Crystal & Symmetry & System & Functional & Remark & Result \\
\hline
tetragonal AgCu2AsS4 & I-42m, #121 & neutral S-on-As antisite defect, 40-atom simulation cell & DFT-r2SCAN & - & net spin magnetization integrated over the cell 1 μ_B; maximum local spin moment 0.109 μ_B \\
kesterite Cu2ZnGeTe4 & - & Cu-site Cr (site 2 of 2), on 1 of 8 sublattice sites & DFT-HSE06 & - & calculated max. energy gap near E_F 0.306 eV; calculated energy gap between occupied and unoccupied states 0.293 eV; net spin magnetization integrated over the cell 5 μ_B; maximum local spin moment 4.076 μ_B \\
monoclinic AgCuIn2Te3S & Cm, #8 & - & PET-MAD-S 1.6 (machine-learned potential) & - & volume 29.5 Å3/atom \\
trigonal intermetallic AuCu3Sn2Bi2 & P3m1, #156 & neutral native Bi interstitial, 32 atoms per supercell, pure elements as reference & rev-vdW-DF2 & doubtful: it includes the strain energy of another functional's geometry & formation energy E_f 3.37 eV \\
rhombohedral yttrium cobalt nickel oxide (Y2CoNiO6) & R-3, #148 & Ni-site Mg, on 1 of 4 sublattice sites & DFT-r2SCAN & - & calculated energy gap between occupied and unoccupied states 0.265 eV \\
triclinic cadmium palladium telluride (CdPd8Te6) & P1, #1 & distant dopant pair & DFT-HSE06 & - & electronic DOS in a window of about ±0.4 eV centered on the Fermi energy 0.369 states/eV per atom \\
scheelite-type LuVO4 & I41/a & (101) surface, 4.5 Å film & AM05 & - & E_vac − E_CBM 3.30 eV \\
cubic intermetallic MgRuIrSn (110) & F-43m, #216 & slab thickness = 8.9 Å & DFT-PBEsol & - & surface energy σ 1.89 J m⁻² \\
tetragonal intermetallic BaMgGaSn2 (100) & I-4m2, #119 & slab thickness = 9.4 Å & DFT-r2SCAN & - & electronic DOS in a window of about ±0.2 eV centered on the Fermi energy 0.416 states/eV per atom \\
tetragonal intermetallic Ni4ZnAl3 (110) & P4/mmm, #123 & slab thickness = 10.1 Å & DFT-r2SCAN & - & surface energy σ 1.78 J m⁻² \\
trigonal Nb2TiSiC4 & P3m1, #156 & neutral Nb vacancy (site 1 of 2), 32-atom simulation cell & DFT-r2SCAN & - & electronic DOS in a window of about ±0.4 eV centered on the Fermi energy 0.299 states/eV per atom \\
hexagonal intermetallic Y6RhIn2 & P-62m, #189 & neutral native In interstitial, 27-atom simulation cell & DFT-r2SCAN & - & electronic DOS in a window of about ±0.4 eV centered on the Fermi energy 1.015 states/eV per atom \\